Simulation summary

Crystal & System & Method & Remark & Distance from the projectile to its nearest atom (at 1.2 fs) [Å] & Distance from the projectile to its nearest atom (at 7.1 fs) [Å] & Distance from the projectile to its nearest atom (at 13 fs) [Å] & Distance from the projectile to its nearest atom (at 19 fs) [Å] & Distance from the projectile to its nearest atom (at 25.5 fs) [Å] & Distance from the projectile to its nearest atom (at 32.4 fs) [Å] \\
\hline
pristine TiN(100) & one impact of a neutral 25 eV Ar atom, normal incidence, aimed 0.1 Å from the center of the widest gap in the top layer, impact parameters 1.40 and 1.58 Å to two top-layer N atoms, slab temperature 0 K, depth measured from the topmost host atom (negative above it) & r2SCAN molecular dynamics & one trajectory, not a mean & 4.07 & 3.47 & 2.89 & 2.36 & 1.98 & 1.81 \\